HSE06 on r2SCAN+rVV10 geometries run on polar orthorhombic (Pca21) ZrO2 with Ti on 9.38% of the cation sites, stress-free, one quasi-random Zr29Ti3O64 cell, uniform polarization reversal through the tetragonal structure (remark: not checked against measurements) finished: polarization switching barrier = 33.1 meV per formula unit
HSE06 on r2SCAN+rVV10 geometries run on polar orthorhombic Hf0.5Zr0.5O2 (space group Pca2_1) with 3.12% of the cations replaced by Gd and 1.56% of the anions replaced by F, zero stress, single Zr16Hf15GdO63F SQS, homogeneous polarization switching via Pbcm, O ions crossing the cation planes (remark: not checked against measurements) finished: polarization switching barrier = 175.7 meV per formula unit
HSE06 on r2SCAN+rVV10 geometries run on Sc-substituted wurtzite GaN (33.3% of all cation sites) with substitution limited to every second c-plane cation layer, zero stress, Ga32Sc16N48 supercell, homogeneous polarization switching via the layered hexagonal phase (remark: not checked against measurements) finished: polarization switching barrier = 223.0 meV per formula unit
DFT-r2SCAN run on polar orthorhombic (Pca21) Hf0.5Zr0.5O2 with Ga on 6.25% of the cation sites and compensating vacancies on 1.56% of the O sites, (001) film at 0% biaxial strain, one quasi-random Hf15Zr15Ga2O63 cell, lowest unconstrained path found for polarization reversal in 32 formula units (remark: not checked against measurements) finished: polarization switching barrier = 26.5 meV per formula unit
DFT-PBEsol run on wurtzite Al0.67Sc0.33N with Ge on 18.8% of the cation sites and compensating vacancies on 6.25% of the cation sites, stress-free, one quasi-random Al20Sc16Ge9N48 cell, uniform polarization reversal through the layered hexagonal structure (remark: not checked against measurements) finished: polarization switching barrier = 90.0 meV per formula unit, ΔE(reversed − initial), same dopant site occupancy = 7.6 meV per formula unit, switched charge density along c divided by two (Ps) = 101.2 μC/cm2
DFT-r2SCAN run on HfO2:(La,Nb) in the polar Pca2₁ phase, on 3.12% and 3.12% of cation sites respectively, 0 GPa, one Hf30LaNbO64 quasirandom supercell, lowest of the unconstrained ferroelectric switching paths found, 32 formula units (remark: not checked against measurements) finished: polarization switching barrier = 62.5 meV per formula unit
DFT (LDA) run on polar orthorhombic (Pca21) Hf0.5Zr0.5O2 with V on 12.5% of the cation sites and N on 6.25% of the anion sites, stress-free, one quasi-random Hf14Zr14V4O60N4 cell, uniform polarization reversal through the tetragonal structure (remark: not checked against measurements; the tetragonal structure is distorted) finished: polarization switching barrier = 65.7 meV per formula unit, ΔE(reversed − initial), same dopant site occupancy = 27.3 meV per formula unit, switched charge density along c divided by two (Ps) = 44.5 μC/cm2
DFT-r2SCAN run on Pca2₁ Hf0.5Zr0.5O2 with 12.5% Gd on cation sites, compensated by vacancies on 3.12% of O sites, zero stress, single Hf14Zr14Gd4O62 SQS, homogeneous polarization switching via Pbcm, O ions crossing the cation planes (remark: not checked against measurements) finished: polarization switching barrier = 172.0 meV per formula unit, ΔE(reversed − initial), same dopant site occupancy = 26.4 meV per formula unit, switched charge density along c divided by two (Ps) = 70.1 μC/cm2